First-principles data

When hexagonal ordered Sr<sub>0.25</sub>Ca<sub>0.75</sub>AlSi (#187) is calculated with DFT (r2SCAN), the logarithmic average phonon frequency ω<sub>log</sub> in r2SCAN is 10.6 meV, the London magnetic penetration depth of the defect-free crystal from r2SCAN is 71 nm, the intrinsic coherence length ξ<sub>0</sub> from r²SCAN is 70 nm, the spread of SC gap Δ(k) over the FS, r2SCAN is 76 % and the r2SCAN-calculated λ × mean-squared phonon energy is 231 meV². We ran DFT (r2SCAN) on tetragonal Mo<sub>2</sub>TcGe (#131) and found that its logarithmic average phonon frequency ω<sub>log</sub> in r2SCAN is 20.0 meV, its London magnetic penetration depth of the defect-free crystal from r2SCAN is 41 nm, its intrinsic coherence length ξ<sub>0</sub> from r²SCAN is 152 nm, its spread of SC gap Δ(k) over the FS, r2SCAN is 53 % and its r2SCAN-calculated λ × mean-squared phonon energy is 284 meV². When hexagonal ThHg<sub>2</sub> (#194) is calculated with DFT (r2SCAN), the logarithmic average phonon frequency ω<sub>log</sub> in r2SCAN is 7.5 meV and the λ × mean-squared phonon energy is 19 meV². When tetragonal PdPb<sub>3</sub>Bi<sub>2</sub> (#129) is calculated with DFT (r2SCAN), the logarithmic average phonon frequency ω<sub>log</sub> in r2SCAN is 4.2 meV, the London magnetic penetration depth of the defect-free crystal from r2SCAN is 51 nm, the intrinsic coherence length ξ<sub>0</sub> from r²SCAN is 60 nm, the spread of SC gap Δ(k) over the FS, r2SCAN is 28 % and the r2SCAN-calculated λ × mean-squared phonon energy is 48 meV². When monoclinic BaC (#12) is calculated with DFT (r2SCAN), the logarithmic average phonon frequency ω<sub>log</sub> in r2SCAN is 13.2 meV and the r2SCAN-calculated λ × mean-squared phonon energy is 337 meV². We ran DFT (r2SCAN) on monoclinic AgIr<sub>3</sub>O<sub>8</sub> (#12) and found that its logarithmic average phonon frequency ω<sub>log</sub> in r2SCAN is 34.6 meV and its r2SCAN-calculated λ × mean-squared phonon energy is 580 meV². We ran DFT (r2SCAN) on cubic YZr<sub>6</sub>NbN<sub>8</sub> (#225) and found that its logarithmic average phonon frequency ω<sub>log</sub> in r2SCAN is 24.6 meV, its London magnetic penetration depth of the defect-free crystal from r2SCAN is 45 nm, its intrinsic coherence length ξ<sub>0</sub> from r²SCAN is 28 nm, its spread of SC gap Δ(k) over the FS, r2SCAN is 38 % and its r2SCAN-calculated λ × mean-squared phonon energy is 1221 meV². When monoclinic Nb<sub>6</sub>C<sub>5</sub>N (#12) is calculated with DFT (r2SCAN), the logarithmic average phonon frequency ω<sub>log</sub> in r2SCAN is 25.8 meV, the London magnetic penetration depth of the defect-free crystal from r2SCAN is 51 nm, the intrinsic coherence length ξ<sub>0</sub> from r²SCAN is 23 nm, the spread of SC gap Δ(k) over the FS, r2SCAN is 25 %, the r2SCAN-calculated λ × mean-squared phonon energy is 1346 meV² and the depairing critical current density in the clean limit is 167 MA/cm². When trigonal Hf<sub>6</sub>Se<sub>2</sub>S (#164) is calculated with DFT (r2SCAN), the logarithmic average phonon frequency ω<sub>log</sub> in r2SCAN is 13.3 meV and the λ × mean-squared phonon energy is 77 meV². We ran DFT (r2SCAN) on Ti8CN6 (Fm-3m) and found that its logarithmic average phonon frequency ω<sub>log</sub> in r2SCAN is 35.7 meV, its London magnetic penetration depth of the defect-free crystal from r2SCAN is 58 nm, its intrinsic coherence length ξ<sub>0</sub> from r²SCAN is 125 nm, its spread of SC gap Δ(k) over the FS, r2SCAN is 70 % and its r2SCAN-calculated λ × mean-squared phonon energy is 992 meV². When tetragonal Zr<sub>8</sub>N<sub>7</sub> (#123) is calculated with DFT (r2SCAN), the logarithmic average phonon frequency ω<sub>log</sub> in r2SCAN is 27.4 meV, the London magnetic penetration depth of the defect-free crystal from r2SCAN is 52 nm, the intrinsic coherence length ξ<sub>0</sub> is 79 nm, the spread of SC gap Δ(k) over the FS, r2SCAN is 42 % and the r2SCAN-calculated λ × mean-squared phonon energy is 892 meV². We ran DFT (r2SCAN) on monoclinic Zr<sub>5</sub>NbN<sub>6</sub> (#12) and found that its logarithmic average phonon frequency ω<sub>log</sub> in r2SCAN is 20.0 meV, its London magnetic penetration depth of the defect-free crystal is 46 nm, its intrinsic coherence length ξ<sub>0</sub> from r²SCAN is 21 nm, its spread of SC gap Δ(k) over the FS, r2SCAN is 34 % and its r2SCAN-calculated λ × mean-squared phonon energy is 1197 meV². When L12 LaSn<sub>3</sub> (#221) is calculated with DFT (r2SCAN), the logarithmic average phonon frequency ω<sub>log</sub> in r2SCAN is 7.8 meV, the London magnetic penetration depth of the defect-free crystal from r2SCAN is 40 nm, the intrinsic coherence length ξ<sub>0</sub> from r²SCAN is 84 nm, the spread of SC gap Δ(k) over the FS, r2SCAN is 23 % and the r2SCAN-calculated λ × mean-squared phonon energy is 94 meV². When tetragonal LaPt<sub>2</sub>B<sub>2</sub>C (#139) is calculated with DFT (r2SCAN), the logarithmic average phonon frequency ω<sub>log</sub> in r2SCAN is 21.4 meV, the London magnetic penetration depth of the defect-free crystal from r2SCAN is 55 nm, the intrinsic coherence length ξ<sub>0</sub> from r²SCAN is 44 nm, the spread of SC gap Δ(k) over the FS, r2SCAN is 96 % and the r2SCAN-calculated λ × mean-squared phonon energy is 1126 meV². We ran DFT (r2SCAN) on ScZr2N3 (P-3m1) and found that its logarithmic average phonon frequency ω<sub>log</sub> in r2SCAN is 32.1 meV, its London magnetic penetration depth of the defect-free crystal from r2SCAN is 42 nm, its intrinsic coherence length ξ<sub>0</sub> from r²SCAN is 81 nm, its spread of SC gap Δ(k) over the FS, r2SCAN is 48 % and its r2SCAN-calculated λ × mean-squared phonon energy is 1124 meV². When rhombohedral YTh<sub>3</sub>C<sub>2</sub>As<sub>2</sub> (#166) is calculated with DFT (r2SCAN), the logarithmic average phonon frequency ω<sub>log</sub> in r2SCAN is 19.8 meV, the London magnetic penetration depth of the defect-free crystal from r2SCAN is 91 nm, the intrinsic coherence length ξ<sub>0</sub> from r²SCAN is 797 nm and the r2SCAN-calculated λ × mean-squared phonon energy is 319 meV². When trigonal ordered Sr<sub>0.25</sub>Ca<sub>0.75</sub>Si<sub>2</sub> (#164) is calculated with DFT (r2SCAN), the logarithmic average phonon frequency ω<sub>log</sub> in r2SCAN is 21.5 meV and the r2SCAN-calculated λ × mean-squared phonon energy is 184 meV². We ran DFT (r2SCAN) on cubic Mo<sub>6</sub>OsGe (#200) and found that its logarithmic average phonon frequency ω<sub>log</sub> in r2SCAN is 16.1 meV, its London magnetic penetration depth of the defect-free crystal is 76 nm, its intrinsic coherence length ξ<sub>0</sub> from r²SCAN is 13 nm, its spread of SC gap Δ(k) over the FS, r2SCAN is 22 % and its r2SCAN-calculated λ × mean-squared phonon energy is 370 meV². When cubic ScZr<sub>6</sub>NbN<sub>8</sub> (#225) is calculated with DFT (r2SCAN), the logarithmic average phonon frequency ω<sub>log</sub> in r2SCAN is 22.7 meV, the London magnetic penetration depth of the defect-free crystal from r2SCAN is 47 nm, the intrinsic coherence length ξ<sub>0</sub> from r²SCAN is 25 nm, the spread of SC gap Δ(k) over the FS, r2SCAN is 44 % and the r2SCAN-calculated λ × mean-squared phonon energy is 1200 meV². We ran DFT (r2SCAN) on cubic Zr<sub>6</sub>NbN<sub>8</sub> (#225) and found that its logarithmic average phonon frequency ω<sub>log</sub> in r2SCAN is 29.0 meV, its London magnetic penetration depth of the defect-free crystal from r2SCAN is 55 nm, its intrinsic coherence length ξ<sub>0</sub> from r²SCAN is 35 nm, its spread of SC gap Δ(k) over the FS, r2SCAN is 24 % and its r2SCAN-calculated λ × mean-squared phonon energy is 1220 meV². When Y2PaRu2 (Fdd2) is calculated with DFT (r2SCAN), the logarithmic average phonon frequency ω<sub>log</sub> in r2SCAN is 9.3 meV, the London magnetic penetration depth of the defect-free crystal from r2SCAN is 128 nm, the intrinsic coherence length ξ<sub>0</sub> is 16 nm, the spread of SC gap Δ(k) over the FS, r2SCAN is 32 % and the r2SCAN-calculated λ × mean-squared phonon energy is 142 meV². When rock-salt ZrN is calculated with DFT (r2SCAN), the logarithmic average phonon frequency ω<sub>log</sub> in r2SCAN is 29.4 meV, the London magnetic penetration depth of the defect-free crystal from r2SCAN is 30 nm, the intrinsic coherence length ξ<sub>0</sub> from r²SCAN is 56 nm, the spread of SC gap Δ(k) over the FS, r2SCAN is 46 %, the r2SCAN-calculated λ × mean-squared phonon energy is 1221 meV² and the depairing critical current density in the clean limit is 200 MA/cm². When Ba6IrAu (R3) is calculated with DFT (r2SCAN), the logarithmic average phonon frequency ω<sub>log</sub> in r2SCAN is 5.5 meV and the λ × mean-squared phonon energy is 6 meV². We ran DFT (r2SCAN) on hexagonal V<sub>3</sub>MoN<sub>4</sub> (#187) and found that its logarithmic average phonon frequency ω<sub>log</sub> in r2SCAN is 45.5 meV and its r2SCAN-calculated λ × mean-squared phonon energy is 354 meV². We ran DFT (r2SCAN) on monoclinic Ra<sub>4</sub>Pt<sub>5</sub>Cd (#12) and found that its logarithmic average phonon frequency ω<sub>log</sub> in r2SCAN is 6.6 meV and its r2SCAN-calculated λ × mean-squared phonon energy is 8 meV². We ran DFT (r2SCAN) on rhombohedral Ti<sub>3</sub>Mo<sub>4</sub>C<sub>7</sub> (#166) and found that its logarithmic average phonon frequency ω<sub>log</sub> in r2SCAN is 42.6 meV and its r2SCAN-calculated λ × mean-squared phonon energy is 622 meV². When rhombohedral TbScSe<sub>2</sub> (#166) is calculated with DFT (r2SCAN), the logarithmic average phonon frequency ω<sub>log</sub> in r2SCAN is 10.6 meV, the London magnetic penetration depth of the defect-free crystal is 54 nm, the intrinsic coherence length ξ<sub>0</sub> from r²SCAN is 76 nm, the spread of SC gap Δ(k) over the FS, r2SCAN is 53 % and the r2SCAN-calculated λ × mean-squared phonon energy is 150 meV². We ran DFT (r2SCAN) on tetragonal Ni<sub>3</sub>H<sub>2</sub>Se (#139) and found that its logarithmic average phonon frequency ω<sub>log</sub> in r2SCAN is 22.8 meV, its London magnetic penetration depth of the defect-free crystal from r2SCAN is 67 nm, its intrinsic coherence length ξ<sub>0</sub> from r²SCAN is 584 nm and its r2SCAN-calculated λ × mean-squared phonon energy is 828 meV². When hexagonal NdZnSi (#187) is calculated with DFT (r2SCAN), the logarithmic average phonon frequency ω<sub>log</sub> in r2SCAN is 14.8 meV, the London magnetic penetration depth of the defect-free crystal from r2SCAN is 58 nm, the intrinsic coherence length ξ<sub>0</sub> from r²SCAN is 725 nm and the r2SCAN-calculated λ × mean-squared phonon energy is 159 meV². When tetragonal CuAl<sub>3</sub> (#123) is calculated with DFT (r2SCAN), the logarithmic average phonon frequency ω<sub>log</sub> in r2SCAN is 23.4 meV and the r2SCAN-calculated λ × mean-squared phonon energy is 262 meV². When orthorhombic BaPb (#63) is calculated with DFT (r2SCAN), the logarithmic average phonon frequency ω<sub>log</sub> in r2SCAN is 7.0 meV and the λ × mean-squared phonon energy is 12 meV². We ran DFT (r2SCAN) on hexagonal NbC (#194) and found that its logarithmic average phonon frequency ω<sub>log</sub> in r2SCAN is 30.4 meV, its London magnetic penetration depth of the defect-free crystal from r2SCAN is 56 nm, its intrinsic coherence length ξ<sub>0</sub> from r²SCAN is 34 nm, its spread of SC gap Δ(k) over the FS, r2SCAN is 34 % and its r2SCAN-calculated λ × mean-squared phonon energy is 1329 meV².